DFT results

- CH₂CCHCCH on a NiSi(010) surface terminated by both Ni and Si atoms (indexed with b < a < c): rev-vdW-DF2 shortest bond from adsorbate C to surface Si 1.87 Å, shortest bond from adsorbate C to surface Ni 1.95 Å, C-H bond length within the adsorbate 1.10 Å, longest C-C bond length within the adsorbate 1.50 Å